Computed values

When a 2D slab of As2 O3 [P2₁, No. 4] (thickness 1 layer) is calculated with HSE12, the theoretical band gap is 5.43 eV. In experiments on bulk As2 O3 (monoclinic, P21/c), the band gap is 4.0 eV. When Co2 Mg3 Y2(100) [Cmmm, No. 65] (3.7 Å slab) is calculated with HSE06, the theoretical band gap is 0.00 eV. We ran HSE06 on B1 Ni2 Pd1(010) [Cmcm, No. 63] (8.3 Å slab) and found that its theoretical band gap is 0.00 eV. We ran HSE06 on Mn1 Zr4(100) [I4/m, No. 87] (11.7 Å slab) and found that its theoretical band gap is 0.00 eV. We ran r²SCAN on Mo1 O6 Rh2(001) [P4₂/mnm, No. 136] (4.5 Å slab) and found that its theoretical band gap is 0.00 eV. When Al1 Co4 [C2/m, No. 12] is calculated with vdW-DF, the theoretical band gap is 0.00 eV. When a sheet of W2ReS3Se3 [Cm] (1 layer) is calculated with LDA, the theoretical band gap is 0.00 eV. We ran PBEsol on N1 S1 Sc4(010) [C2/m, No. 12] (6.7 Å slab) and found that its theoretical band gap is 0.00 eV. When As1 Ga2 In2 N3 [R3m, No. 160] is calculated with HSE06, the theoretical band gap is 0.00 eV. We ran HSE12 on Ge2 Si1 Sn1(110) [Imm2, No. 44] (11.8 Å layer with hydrogen surface passivation) and found that its theoretical band gap is 1.74 eV. When Ga2 Po1 Se4(101) [I4/m, No. 87] (9.7 Å slab) is calculated with HSE06, the theoretical band gap is 2.06 eV. We ran HSEsol on Mg2Zn2Al [P4/mbm] and found that its theoretical band gap is 0.00 eV. We ran HSEsol on Au3 La1 Sr1 [Cmcm, No. 63] and found that its theoretical band gap is 0.00 eV. When Nb1 Se8 Ta1(100) [P422, No. 89] (11.8 Å slab) is calculated with PBEsol, the theoretical band gap is 0.00 eV. When the (110) surface of MoPtPd [Imm2] (11.2 Å film) is calculated with r²SCAN, the theoretical band gap is 0.00 eV. We ran optB88-vdW on L12 Pt₃Ag(311) (3.6 Å slab) and found that its theoretical band gap is 0.00 eV. We ran HISS on a (010) film of Mg2Zn3Al2 (about 10 Å thick (on the ordered crystal's own axes), with Cd for the outermost Mg) and found that its theoretical band gap is 0.00 eV. We ran MS0 on Ge1 Si5(100) [Pmn2₁, No. 31] (7.7 Å layer with hydrogen surface passivation) and found that its theoretical band gap is 1.87 eV. When Cd1 Hg2 Te4 Zn1 [Cm, No. 8] is calculated with HSE06, the theoretical band gap is 0.61 eV. We ran sX-LDA on the (11-20) surface of Cs3RbK2Sb2 [P3m1] (12.3 Å film) (remark: doubtful) and found that its theoretical band gap is 0.24 eV. When Hg3 S1 Te2(010) [Imm2, No. 44] (6.7 Å slab) is calculated with HSEsol, the theoretical band gap is 1.47 eV. We ran B3PW91 on AgIn2SbTe2 [I-4m2] and found that its theoretical band gap is 0.70 eV. When Ta6 V7 [R3̄m, No. 166] is calculated with HSEsol, the theoretical band gap is 0.00 eV. We ran PBEsol on Co1 Cu3 In6(112̄0) [P3m1, No. 156] (8.9 Å slab) and found that its theoretical band gap is 0.00 eV.